Calculated properties

| Formula | Space group | Theory | Result |
|---|---|---|---|
| CaAuScTe3 | P2_1/m, #11 | r²SCAN+rVV10 | electrons per atom (filled shells, Te 5p) 4.8; band centre from the valence band top (filled shells, Te 5p) -2.95 eV |
| CaNiRhAs2 | P4/nmm | r2SCAN | electrons per atom (filled shells, Ni 3d) 8.9; band centre from the Fermi level (filled shells, Ni 3d) -2.30 eV; electrons per atom (filled shells, Rh 4d) 8.3; band centre from the Fermi level (filled shells, Rh 4d) -2.99 eV; electrons per atom (filled shells, As 4s) 1.7; band centre from the Fermi level (filled shells, As 4s) -11.88 eV |